| Compound | Symmetry | Case | Functional | Remark | Result |
|---|---|---|---|---|---|
| GaAs (F-43m) at a substitutional Cl doping level of 6.9×10²⁰ cm⁻³ (As-site dopant fraction x = 3.12%) | - | periodic array of neutral dopants, at the undoped r2SCAN lattice, second-lowest competing form, site symmetry -43m | r2SCAN | not checked against measurements | energy relative to the favored configuration with site symmetry mm2 0.53 eV; average distance from Cl to its nearest neighbors 2.649 Å; Cl displacement from the substitutional site 0.00 Å |
| the reaction MoO2Cl2* → MoOCl2* + O* on Mo(321) precovered with 7.2 Cl per nm² | - | 1.11 nm² cell | optB88-vdW//rev-vdW-DF2 | the same calculation in rev-vdW-DF2 missed its lab check on clean surfaces' barriers; the layer rearranges into a higher form than its reference, and a lower one may exist | activation energy from the adsorbed reactant 0.51 eV; transition-state energy referenced to the vapor-phase reactant -2.65 eV; coverage-induced shift of the transition-state energy from its clean-surface value, both relative to the gas phase 3.15 eV |
| Zn4SeS3 | P-43m | interstitial Pd, an ordered alloy, in the growth that favours it most, with chemical potentials relative to the elements of -0.17 eV for Pd | r²SCAN with HSE06 band edges | a lower state may be missing; not checked against measurements | formation energy at the VBM for charge state +2 0.72 eV; formation energy at the VBM for charge state +1 1.00 eV; formation energy at the VBM for charge state 0 1.94 eV; formation energy at the VBM for charge state -1 5.69 eV; formation energy at the VBM for charge state -2 8.97 eV; defect formation enthalpy with the Fermi energy at midgap 1.94 eV |
| As dangling bond (backed by one Al, one Ga and one In) with Se in place of the As near the interface of Al2O3 on As-terminated In0.5Ga0.5As(001) | - | depth 1.1 Å in the In0.5Ga0.5As, upper As-terminated (001) face against Al2O3, interface 1 | r2SCAN | one site in one model; shallow levels aren't counted | charge state stable throughout the band gap of In0.5Ga0.5As 0.00 e |
| aqueous cleavage of the In-O bond of In(OH)2(H2O)-OGa(OH)2(H2O) (a cluster model of an oxide of In, Ga, Zn or Sn, such as IGZO or ITO) by H3PO4 | - | extra explicit waters: 3, etchant: 1 M, path: new group binds to the metal first | ωB97M-V/SMD//B3LYP-D4 | this method missed its lab check; the metal has fewer neighbors than in many solids, so may react far more easily than its film; the metal may hold too few waters; ωB97M-V's barriers on metals are below measured ones; forms with a further bridge, which can be much lower, were left out | largest free energy barrier at 25 °C measured from the reactants or any preceding minimum 43.6 kJ mol⁻¹; log10 of the reaction rate per bond in 1/s from the Eyring equation at 25 °C with 1 M etchant 5.1 |
| gaseous MnH(CO)4 | - | name: tetracarbonylhydridomanganese | ωB97M-V//ωB97X-D3(BJ) | not checked against measurements | VEA 1.62 eV |
| cubic cobalt disilicide (CoSi2) | Fm-3m | vanadium on the Co site | RPBE on r²SCAN geometries | not checked against measurements | defect formation energy of dissolved V, chemical potentials fixed by bulk V and bulk Co 2.12 eV |
| (100) LiF | - | ligand transfer F* + CF3COOH → CF3COO* + HF, which hands CF3COO to a top Li atom (originally bonded to 5 F), 1.18 nm² supercell | rev-vdW-DF2//r²SCAN+rVV10 | not checked against measurements; the ligand ends on another atom | energy of the separated products relative to the separated reactants 0.34 eV |
| surface step HfI4* + SiCl3* → HfI3* + SiCl3I* at the Si-terminated (210) surface of HfSi (axes b < c < a) | - | - | rev-vdW-DF2 | this method missed its lab check; close to its periodic image, so may depend on the cell's size; the barrier may be too low, as DFT didn't follow the whole path; a much lower path may exist | ETS − EIS, with the reactants adsorbed separately as the initial state 1.69 eV |
| amorphous oxide of Ga and Zn in the atomic ratio 2:1 | - | Ga atom (with a share of the trapped electrons; neighbours O at 1.88, 1.88 and 1.89 Å; nearest metal Ga at 2.39 Å; 1.35 Å from the defect) at an O vacancy (charge 0; the missing O was bonded to 3 Ga; nearest metals Ga at 1.4 Å, Ga at 1.9 Å, Ga at 2.7 Å, Zn at 3.2 Å and Ga at 3.5 Å) | HSE06 ΔSCF on r²SCAN geometries | not checked against measurements; a learned potential made the glass | EB(Ga 2p) − ⟨EB(Ga 2p, defect-free film)⟩ -0.75 eV |
| isolated slab of 6 cation layers cleaved from bulk rutile TiO2 (P42/mnm) along the (110) plane | - | p(2×1), clean surfaces, 1 substitutional La at Ti sites with 1 F at O sites per 38 Å² cell, dopants in the middle of the film | r²SCAN+rVV10 | not checked against measurements | dopant-induced mean bond-vector change of cation layer 1 (counted from each surface and averaged over both faces) 0.03 Å; dopant-induced mean bond-vector change of cation layer 2 (counted from each surface and averaged over both faces) 0.10 Å; dopant-induced mean bond-vector change of cation layer 3 (counted from each surface and averaged over both faces) 0.28 Å |
| 4H-SiC(000-1)–H (one H per topmost C) after Br substitution at 1.0 sites per nm² | - | reaction H(surface) + 1/2 Br2(g) → Br(surface) + 1/2 H2(g), 0.98 nm² supercell | HSE06//r²SCAN+rVV10 | r2SCAN+rVV10 missed its lab check on metals; on the hexagonally stacked one of this polytype's two terraces | avg. reaction energy, zero to current coverage 0.23 eV |
| clean NiAl(110) | - | C atom (bonded to 3 H and N; one of 8 alike) of intact adsorbed Hf(NMe2)4, areal coverage of 1.08 per square nanometer | r²SCAN ΔSCF on r²SCAN+rVV10 geometries | not checked against measurements | core-level C 1s binding-energy shift (relative to C bonded to 3 H and N in gaseous Hf(NMe2)4, a mean over 8 such atoms, after adding the adsorbate-free surface's work function) -0.75 eV; initial-state part of the C 1s shift (relative to C bonded to 3 H and N in gaseous Hf(NMe2)4, a mean over 8 such atoms, after adding the adsorbate-free surface's work function) 1.18 eV; final-state (screening) part of the C 1s shift (relative to C bonded to 3 H and N in gaseous Hf(NMe2)4, a mean over 8 such atoms, after adding the adsorbate-free surface's work function) -1.93 eV |
| Si2CN4 | Aea2 | interstitial Ti | HSE06 | - | d_min(Ti–N), q = +3 2.10 Å; d_min(Ti–N), q = +2 2.19 Å; d_min(Ti–N), q = +1 2.02 Å; d_min(Ti–N), q = 0 2.02 Å; d_min(Ti–N), q = -1 2.08 Å; d_min(Ti–C), q = -2 2.03 Å |
| amorphous indium gallium zinc oxide with an atomic ratio of In:Ga:Zn = 1:4:1 | - | In atom (neighbours O at 2.02, 2.05, 2.10, 2.13 and 2.59 Å; nearest metal Ga at 3.15 Å; 7.07 Å from the defect) at an O vacancy holding one H (charge 0; as H on metal; the missing O was bonded to 1 In, 1 Ga and 1 Zn; nearest metals Zn at 2.3 Å, Ga at 2.4 Å, In at 2.6 Å, Ga at 2.9 Å and Zn at 3.1 Å) | HSE06 on r²SCAN geometries | a learned potential made the glass; this form is never the stable one in HSE06 | s-channel spin population in the atom's projector augmented-wave sphere 0.002 electrons; p-projected spin density integrated over the atomic PAW sphere 0.001 electrons; d contribution to the atomic spin moment inside the PAW sphere 0.000 electrons |
| alpha-aluminum oxide | - | vanadium on the Al site, net magnetization 2 μB (q = 0), 3 μB (q = -1) | DD-r²SCAN | - | mass-weighted atomic displacement between the relaxed 0 and -1 charge states 0.99 amu^½ Å; maximum ionic displacement between the 0 and -1 charge states 0.09 Å |
| cubic aluminum antimonide (AlSb) | F-43m | sheared along [1-10] on (111), cell otherwise free to relax | PBEsol | - | true shear stress at a shear strain of 1.4% 0.33 GPa; true shear stress at a shear strain of 3.5% 0.82 GPa; true shear stress at a shear strain of 7% 1.61 GPa; true shear stress at a shear strain of 10.5% 2.33 GPa; true shear stress at a shear strain of 14% 2.95 GPa; true shear stress at a shear strain of 17.5% 3.43 GPa |
| hexagonal boron nitride | - | Be on the B site next to a N monovacancy, experimental lattice constants, q = 0 | r2SCAN | the vacancy's electrons may be shared out unevenly | average Bader charge of 2 B atoms 1.8 Å from the defect center 1.45 e; average Bader charge of 2 N atoms 2.0 Å from the defect center -2.26 e; average Bader charge of 2 N atoms 2.5 Å from the defect center -2.21 e; average Bader charge of 2 B atoms 2.6 Å from the defect center 2.22 e; average Bader charge of 2 N atoms 3.1 Å from the defect center -2.23 e; average Bader charge of 2 B atoms 3.2 Å from the defect center 2.22 e |
| VN | P-6m2 | F migration by the interstitial mechanism, on the way F takes a site of N and pushes that atom out | r²SCAN+rVV10 on rescaled r²SCAN geometries | not checked against measurements; a lower path may have been missed | migration energy for three-dimensional diffusion excluding zero-point energy 4.10 eV; 3D diffusion barrier with r2SCAN zero-point correction 4.05 eV |
| amorphous oxide of In and Ga in the atomic ratio 1:5 | - | O atom (neighbours Ga at 1.89 Å (which has 4 O), Ga at 1.90 Å (4 O), Ga at 2.02 Å (4 O); 1.98 Å from the defect) at an O vacancy (charge 0; the missing O was bonded to 3 Ga; nearest metals Ga at 1.5 Å, Ga at 1.7 Å, Ga at 1.9 Å, Ga at 3.6 Å and Ga at 3.6 Å) | HSE06 on r²SCAN geometries | such values missed their lab check; a learned potential made the glass | nuclear quadrupole coupling constant C_Q of ¹⁷O 4.82 MHz; asymmetry ηQ of the quadrupole coupling tensor 0.61 |
| InGaZnO4 (R3m) doped with germanium to 4.9×10²⁰ atoms/cm³ (4% of the zinc sites) | - | Ga and Zn ordered into separate layers, periodic impurities in the neutral charge state, lattice vectors from r2SCAN before doping, SOC off | TASK on r²SCAN geometries | the same calculation in HSE06 missed its lab check | calculated ΔEg on doping (host-like band edges) -0.081 eV |
| an As vacancy with added 2 H near the interface of Al2O3 on Ga-terminated GaAs(001) | - | 1.7 Å into the GaAs from interface 1, the upper cation-terminated (001) face of GaAs against Al2O3 | HSE06 | one site in one model | net spin moment of the cell at charge -2 1 μ_B; largest atomic Hirshfeld spin population, on Ga, charge state -2 0.18 μ_B |
| Si4O5N2/Si(001) | - | Si dangling bond (backed by three Si, a model of the Pb1 centre) with Sb in place of the Si near the interface, 1.1 Å from interface 2 on the Si side | HISS | one site in one model; one charge is only metastable; the same calculation in HSE06 missed its lab check | thermodynamic transition level ε(+2/0) relative to the Si valence band maximum -0.08 eV; thermodynamic transition level ε(+1/0) relative to the Si valence band maximum -0.42 eV |
| HfO2 on SiO2/Si(001) | - | O atom (bonded to 2 Si at 1.62 to 1.63 Å with an angle of 139°; 2.9 Å from the defect's centre; 0.7 Å into the amorphous SiO2 from the Si/SiO2 interface at the channel's upper face) at a Si dangling bond (backed by two Si and one O) with added SH (charge 0; at the Si/SiO2 interface at the channel's upper face) in a stack | PBEsol ΔSCF on HSE06 geometries | atoms' shifts narrowly missed their lab check; one small model of the interface | O 1s core-level shift (CLS) referenced to the same atom in the defect-free cell 0.09 eV; initial-state contribution to the O 1s core-level shift relative to the same atom without the defect 0.17 eV; final-state (screening) contribution to the O 1s binding energy shift relative to the same atom in the defect-free structure -0.08 eV |
| cubic iridium (Ir) | Fm-3m | sulfur atoms randomly occupying iridium lattice sites, 5.8 for every 100 atomic sites of the perfect crystal | PBEsol | not fully relaxed | minimum S–S nearest-neighbor distance 2.92 Å; minimum S–Ir nearest-neighbor distance 2.26 Å; minimum Ir–Ir nearest-neighbor distance 2.63 Å |
| Ru diffusion along the Σ3 (112)[1-10] symmetric tilt grain boundary in fcc Cu | - | - | RPBE | the same calculation in r2SCAN missed its lab check | Ru–V pair migration energy along [1-10] (Cu sites) 0.61 eV; Ru–V pair migration energy along [11-1] (Cu sites) 0.96 eV; activation energy for migration of the Ru interstitial or interstitialcy along [11-1] 0.85 eV |
| amorphous oxide of In and Zn in the atomic ratio 2:1 | - | O atom (bonded to 3 In; 3.43 Å from the defect) at an O vacancy holding one H (charge -1; as H on metal; the missing O was bonded to 2 In and 2 Zn; nearest metals Zn at 1.8 Å, In at 1.8 Å, Zn at 2.3 Å, In at 2.3 Å and Zn at 3.3 Å) | r2SCAN | such values missed their lab check; a learned potential made the glass; the structure isn't a minimum in HSE06; it may ionize in a larger cell; metals trap two of the electrons, and in HSE06 such forms are almost never as stable as charge +1 | nuclear quadrupole coupling constant C_Q of ¹⁷O 3.98 MHz; asymmetry ηQ of the quadrupole coupling tensor 0.48 |
| NiCl2(10-14) carrying one additional NiCl2 formula unit | - | reaction Ni(OCH3)* + Cl* + CH3OH(g) → Ni(OCH3)2* + HCl(g) at the added Ni atom (originally bonded to 4 Cl), 1.44 nm² supercell | rev-vdW-DF2//r²SCAN+rVV10 | not checked against measurements; its electronic state is in doubt | reaction energy of ligand uptake 0.27 eV |
| orthorhombic dimolybdenum carbide (Mo2C) | Pbcn | Cl at an interstitial site, Cl2 partial pressure of 1 bar, provided no compound precipitates | PBEsol on rescaled r²SCAN geometries | not checked against measurements; the lowest interstitial has a host atom off its site, which may take a high barrier to reach; in the undisturbed crystal it would dissolve less, bind to vacancies more strongly and perhaps move faster | log₁₀ solubility of Cl (Cl/host atomic ratio) at 100 °C -69.7; log₁₀ solubility of Cl (Cl/host atomic ratio) at 400 °C -40.9; log₁₀ solubility of Cl (Cl/host atomic ratio) at 800 °C -27.5 |
| silicon vacancy (V_Si) near the interface of SiO2 with (110)-oriented Si0.75Ge0.25 coherently strained to silicon | - | distance 6.7 Å into Si0.75Ge0.25 from interface 1, 2 Ge + 2 Si coordinated site, EF at VBM of Si0.75Ge0.25, elemental Si reference | HISS | one site in one model; not checked against measurements | defect formation energy in charge state +1 4.10 eV; defect formation energy in charge state 0 4.09 eV; defect formation energy in charge state -1 4.82 eV; defect formation energy in charge state -2 5.96 eV; defect formation energy in charge state -3 7.55 eV |
| gallium(III) arsenide (GaAs) | - | O on the As site next to Se on the As site, charge +1, spin 1/2, about Cs symmetry, nucleus: O with 3 Ga at 2.01 to 2.02 Å, part of the defect, 2.98 Å from the atom with the most spin | HSE06 | this charge is never the stable one | p-projected spin magnetization within the atom's PAW sphere 0.035 electrons |
| Cl-covered Ge(001)-2×1 | - | reaction SiH2Cl2(g) + Cl* → H* + SiHCl3(g) (exchange with a surface group; the two bonds swap partners) at a surface Ge atom, 2.56 nm² cell | r²SCAN+rVV10 | - | R(H-Ge) in the transition-state geometry, new bond 1.71 Å; R(Si-Cl) in the transition-state geometry, new bond 2.55 Å; R(H-Si) in the transition-state geometry, bond broken 1.65 Å; R(Ge-Cl) in the transition-state geometry, bond broken 2.75 Å; lower bound on the imaginary frequency of the transition state 111 cm⁻¹ |